Calculated properties

| Crystal | Case | Functional | Remark | Result |
|---|---|---|---|---|
| RuOBr3⁻(g) → RuOBr2⁻(g) + Br(g) | - | ωB97M-V//ωB97X-D3(BJ) | not checked against measurements | D(0 K) 2.55 eV |
| a free-standing (010) film of 2 cation layers cut from polar orthorhombic (Pca21) ZrO2 | polar axis c, in-plane lattice relaxed, with areas as cut, bare | HSE06 on r2SCAN+rVV10 geometries | not checked against measurements; the film left that phase as it relaxed, and what it became depends on the search | surface excess energy per unit area relative to the parent crystal, averaged over both sides 0.607 J/m2; total energy relative to the bulk m-phase (P21/c) 570.8 meV per cation; size of the vacuum-level shift from one face to the other 0.00 eV |